First-principles data

an isolated pair of neutral Ca and Sc atoms, lowest electronic state found, relative to the separate atoms
functional: scalar-relativistic LDA
remark: not checked against measurements
V(r = 0.2 Å): 8102.8 eV
V(r = 0.25 Å): 5168.1 eV
V(r = 0.3 Å): 3399.9 eV
V(r = 0.35 Å): 2327.5 eV
V(r = 0.4 Å): 1641.8 eV
V(r = 0.45 Å): 1189.2 eV

freestanding HfO2 membrane with (101) faces and 8 cation layers, derived from the polar oIII polymorph (Pca2_1), polar axis ∥ c, biaxial strain ε = +3%, 1 × (OH⁻ on the +P face, H⁺ on the −P face) added per 39 Å² surface cell
functional: LDA on r2SCAN+rVV10 geometries
remark: not checked against measurements; sensitive to the arrangement of H
E_vac at the face with positive polarisation charge referenced to E_vac at the face with negative polarisation charge: 1.50 eV

gas-phase dissociation CF3CF=CHF⁻ → CF3CFCH⁻ + F, parent molecule: (Z)-1,2,3,3,3-pentafluoropropene
functional: ωB97M-V//ωB97X-D3(BJ)
remark: not checked against measurements; the ion is twisted about the double bond; the ion is at best metastable
ΔE_diss(0 K): 2.89 eV

amorphous Al2O3 film surface with an areal OH density of 7.2/nm², reaction O-H* + PCl3 → O-PCl2* + HCl, supercell area 1.11 nm², p_gas = 10 Pa
functional: transition-state theory on rev-vdW-DF2//r2SCAN+rVV10
remark: not checked against measurements; one patch of a glass that a learned potential made; other bonds change too; the slab has a lower form
Arrhenius desorption energy E_des of the gaseous product, T = 250 °C: 0.38 eV
lg(k_des/s⁻¹) for gaseous product desorption, T = 250 °C: 11.3

BaPtGe3 in I4mm, r2SCAN structure
functional: HSE
mean Fermi velocity vF: 8.86 ×10⁵ m/s

amorphous multicomponent oxide with In, Ga and Zn cations in a mole ratio of 2:1:1, Zn atom (bonded to 4 O; 3.91 Å from the defect) at an O vacancy (charge +2; the missing O was bonded to 3 In and 1 Zn; nearest metals In at 2.2 Å, In at 2.6 Å, Zn at 2.7 Å, In at 2.7 Å and In at 3.3 Å)
functional: r²SCAN
remark: such values missed their lab check; a learned potential made the glass; includes a lasting rearrangement of the glass
zinc-67 quadrupolar coupling C_Q: 24.7 MHz
quadrupole asymmetry parameter η: 0.60

ZrO2 (polar orthorhombic Pca2₁) doped with Sc on 6.25% of the cation sublattice and charge-balanced by vacancies on 1.56% of O sites, polar-phase (001) in-plane lattice, ε∥ = -3%, this phase in its lowest-energy epitaxial orientation, single quasirandom Zr30Sc2O63 supercell
functional: GGA-PBEsol
remark: not checked against measurements
shortest pseudocubic lattice parameter: 4.898 angstrom
pseudocubic lattice parameter bpc, with apc ≤ bpc ≤ cpc: 5.089 angstrom
largest pseudocubic lattice parameter: 5.310 angstrom

benzaldehyde adsorbed on Si(100)-(2×1), with one OH and one H on each dimer, and every OH on the same side of the row, coverage 0.85 per nm², reacted: its O on 1 Si, 1 of its C on 1 Si, inserted into a surface bond, and in the surface 1 Si-Si bond opened
functional: RPBE-D3//r2SCAN+rVV10
remark: not checked against measurements; other products may be lower
reactive adsorption energy from the gas (negative if exothermic): -1.28 eV

Ga DB (As_2O back-bonded) near Al2O3/GaAs(001) with Ga termination, 0.5 Å into the GaAs from interface 2, the lower cation-terminated (001) face of GaAs against Al2O3, total charge 0, reaction: Ga• + HF → Ga-F + H
functional: r²SCAN
remark: one path at one site in one model; the released atom ends up bonded, not free; not checked against measurements
activation barrier in the forward direction: 0.11 eV

gas-phase reaction Ta(OH)5 → Ta(OH)4 + OH
functional: a collision-limit estimate on ωB97M-V//PBE0-D3(BJ)
remark: not checked against measurements
upper bound on log10(k∞/s⁻¹) at 200 °C: -32.8
upper bound on log10(k∞/s⁻¹) at 300 °C: -23.9
upper bound on log10(k∞/s⁻¹) at 400 °C: -17.6

TaSi2 in P6_222, No. 180, Na(Si)
functional: r²SCAN
remark: not checked against measurements
Na impurity formation energy, referenced to bulk Na and bulk Si: 3.08 eV

the gas-phase dissociation S(O)H2 → S(O)H + H
functional: r2SCAN-D4//ωB97X-D3(BJ)
remark: not checked against measurements
bond dissociation energy D_0: 2.30 eV